silicon-I, substitutional gallium dopant complexed with a substitutional tin dopant, charge 0, spin 1/2, about C3v symmetry, nucleus: Sn with 3 Si at 2.53 Å and 1 Ga at 2.66 Å, part of the defect and with the most spin by HSE06 (remark: probably depends on the cell's size; the isotropic part lacks core polarization) -> principal ¹¹⁹Sn hyperfine value (smallest in size) 56.6 MHz, principal ¹¹⁹Sn hyperfine value (middle in size) 56.6 MHz, principal ¹¹⁹Sn hyperfine value (largest in size) -614 MHz
tetragonal rutile tin dioxide, aluminum atom occupying a tin lattice site, charge +1, spin 1, about C1 symmetry, nucleus: Sn with 6 O at 2.03 to 2.23 Å, 2.23 Å from the atom with the most spin by HSE06 (remark: the isotropic part lacks core polarization) -> principal ¹¹⁹Sn hyperfine value (smallest in size) 46.3 MHz, principal ¹¹⁹Sn hyperfine value (middle in size) 48.7 MHz, principal ¹¹⁹Sn hyperfine value (largest in size) 56.1 MHz
wurtzite ZnO in P63mc, Sn on Zn's site, charge +1, spin 1/2, about C3v symmetry, nucleus: Sn with 4 O at 2.01 to 2.02 Å, part of the defect and with the most spin by HSE06 (remark: probably depends on the cell's size; the isotropic part lacks core polarization) -> principal ¹¹⁹Sn hyperfine value (smallest in size) -8637 MHz, principal ¹¹⁹Sn hyperfine value (middle in size) -8637 MHz, principal ¹¹⁹Sn hyperfine value (largest in size) -8640 MHz
monoclinic hafnia in P2$_{1}$/c, tin atom occupying a hafnium lattice site complexed with a missing oxygen atom, charge -1, spin 1/2, on the O site with 3 Hf at a mean 2.08 Å, about C1 symmetry, nucleus: Sn with 3 O at 2.12 to 2.44 Å, part of the defect and with the most spin by HSE06 (remark: the isotropic part lacks core polarization) -> principal ¹¹⁹Sn hyperfine value (smallest in size) -9234 MHz, principal ¹¹⁹Sn hyperfine value (middle in size) -9265 MHz, principal ¹¹⁹Sn hyperfine value (largest in size) -10170 MHz